Simulation summary

Within TASK, YLiO2 [P6_3/mmc] is found to have an electron effective mass of 0.60 m_e.

Cs5AuAsP [R-3m] (R-3m chemical order, 100% hetero-pairs) was studied in DFT-PBEsol, where its electron effective mass equals 0.42 m_e.

Within DFT-PBEsol, SrO [Pm-3m] (under 20 GPa pressure) is found to have an electron effective mass of 0.44 m_e. In experiments on SrO (Fm-3m) at ambient pressure, the electron mass is 0.77 m_e (polaron, Hall mobility).

CuReO4 [I4_1cd] was studied in rev-vdW-DF2, where its electron effective mass equals 4.43 m_e.

Within rSCAN, Pb2HfZrO6 [Fm-3m] is found to have an electron effective mass of 0.29 m_e.

Within optB88-vdW, GaBr2 [Cm] is found to have an electron effective mass of 0.80 m_e.

C10H6As4Te4 [Fmmm] was studied in HSE06+D3(BJ) (remark: doubtful), where its electron effective mass equals 0.41 m_e.

BaP2HfO6 [R-3] was studied in mBEEF, where its electron effective mass equals 0.78 m_e.

RbMgAgTe2 [I-4m2] was studied in PBEsol+D3(BJ), where its electron effective mass equals 0.15 m_e.

B6P5As [Cm] was studied in BEEF-vdW (remark: doubtful), where its electron effective mass equals 0.32 m_e.

Within hybrid DFT (HSE06), Mg3BeN2O [P4/mmm] is found to have an electron effective mass of 0.28 m_e.

CuCd2GaS4 [I-42m] (-1.5% uniaxial deformation along [001], cell otherwise fixed) was studied in hybrid DFT (HSE06), where its electron effective mass equals 0.18 m_e.

Within rev-vdW-DF2, W3S2Se4 [P3m1] (uniaxial [11-20] strain of +1.5%) is found to have an electron effective mass of 0.43 m_e.

LiYbO2 [R-3m] was studied in BEEF-vdW, where its electron effective mass equals 0.84 m_e.

Mg2CdSe2Te [Cmc2_1] was studied in LMBJ, where its electron effective mass equals 0.24 m_e.

Si2GeC3 [Cm] (+1.6% biaxial strain in the (100) plane) was studied in GFN1-xTB (tight binding), where its electron effective mass equals 0.76 m_e.

Within DFT-PBEsol, BeMnSe2 [I-42d] (remark: doubtful: two programs disagree under PBEsol) is found to have an electron effective mass of 2.14 m_e.

Within DFT (LDA), C23H12F3NO6Se4 [P-1] (remark: doubtful) is found to have an electron effective mass of 5.83 m_e.

Within DFT (r2SCAN), BeCd3S4 [I-42m] (+2% uniaxial deformation along [110], cell otherwise fixed) is found to have an electron effective mass of 0.20 m_e.

C2H3N [P2_1/c] (under 6 GPa pressure) was studied in r2SCAN+D3(BJ)-ATM, where its electron effective mass equals 1.31 m_e.

HgI [I4/mmm] was studied in HSE06+D3, where its electron effective mass equals 0.21 m_e.

Within DFT (r2SCAN), CsCrSe2 [R-3m] is found to have an electron effective mass of 0.43 m_e.

Within hybrid DFT (HSE06), KAg3ZrSe2S2 [Cmm2] (+1% equibiaxial strain in (001)) is found to have an electron effective mass of 0.33 m_e.

Sr2PbB3P3O15 [C2] (uniaxial [100] strain of +3%) was studied in DFT-PBEsol (remark: doubtful), where its electron effective mass equals 2.68 m_e.